Simulation summary

PET-MAD-S 1.6 (machine-learned potential) run on Mg2Pb2SnS5 [R3m] (remark: without LO-TO splitting) finished: top optical phonon = 327 cm-1